Calculated properties

formula & case & theory & remark & result \\
\hline
pristine Ir(111) & I atom (bonded to Ti, and to 2 Ir of the surface; one of 2 alike) of intact adsorbed TiI4, adsorbed at an areal density of 0.98/nm² & PBEsol ΔSCF on r2SCAN+rVV10 geometries & its lab check passed, but had no case like this; partly dissociated, with a bond stretched by over 18%; at best metastable, as a reacted form is lower & binding energy of the I 3d5/2 photoemission line (zero at the Fermi level, calibrated using one measured line) 619.74 eV \\
amorphous In-Ga-O with In:Ga = 1:1 & O atom (neighbours In at 2.22 Å (which has 5 O), In at 2.24 Å (5 O), Ga at 2.24 Å (5 O), In at 2.30 Å (5 O); 2.42 Å from the defect) at an O vacancy (charge +2; the missing O was bonded to 2 In and 1 Ga; nearest metals In at 1.9 Å, In at 2.3 Å, Ga at 2.6 Å, Ga at 3.1 Å and In at 3.2 Å) & r²SCAN & such values missed their lab check; a learned potential made the glass & electric quadrupole coupling constant C_Q of the O-17 nucleus -3.32 MHz; η$_Q$ 0.70 \\
pristine Al(111) & ordered monolayer of the sulfonic acid C6H6O3S (R-SO3H → RSO3* + ½ H2, R = phenyl), 3.63 molecules/nm², 1 per cell & rev-vdW-DF2 & not checked against measurements; a thicker slab binds a little more weakly & SAM formation energy per molecule vs the unfunctionalized surface and gas-phase precursor (negative if exothermic) -2.23 eV; SAM formation energy per area vs the unfunctionalized surface and gas-phase precursor (favorable when negative) -8.1 eV/nm² \\
gaseous In(allyl)Me & name: (allyl)(methyl)indium & binary-encounter-Bethe (BEB) theory on G0W0 levels//ωB97X-D3(BJ) & not checked against measurements & position of the maximum in the electron ionisation cross-section 70 eV \\
a free-standing (001) film of 6 cation layers cut from polar orthorhombic (Pca21) HfO2 & polar axis c, 1×2 cell, with 2 × (OH⁻ added on the positive face and H⁺ added on the negative face), doped with 1 Y for Hf and 1 interstitial H per 52 Å² cell, dopants in the middle layers & r2SCAN on r2SCAN+rVV10 geometries & not checked against measurements; includes a rearrangement of a face; sensitive to the arrangement of H; its sign can depend on which middle layer the dopants took & doping-induced change in the vacuum level difference (positive polar surface minus negative polar surface) -1.52 eV \\
amorphous phase of TiO$_2$ & reaction Ti-O + CH3OH → Ti-OCH3 + H-O of one molecule with one Ti-O bond, representative scissile bond of 1.97 Å, attacked Ti center 6-fold coordinated by O, departing O 3-fold by Ti, angled 102° and 145° from that bond & r2SCAN+rVV10 & barely checked against measurements; a learned potential made the glass; other bonds change too; probably about 0.2 eV too low, to judge by coupled cluster on molecules; the search is unsure in glasses with a metal; includes the molecule's move from another atom, where it may react more easily; the attacked bond doesn't fully break & activation energy E$_a$ from the lowest-energy pre-reaction state at the bond 1.78 eV \\
surface reaction SiCl$_4$* → SiCl$_3$* + Cl* over IrSi(011), Si-terminated, axes b < a < c, with a preadsorbed Ir density of 19.1 per nm² & slab area 1.57 × 10⁻¹⁴ cm² per cell & rev-vdW-DF2 & this method missed its lab check on clean surfaces' barriers; the surface itself rearranges & energy barrier for the surface reaction from the adsorbed initial state 0.24 eV \\
a single Ru adatom on two layers of pseudomorphic Ag on Pt(111) & - & RPBE & not checked against measurements; the added element's arrangement is assumed & hopping diffusion barrier E$_{hop}$ along the lowest-barrier direction 0.064 eV \\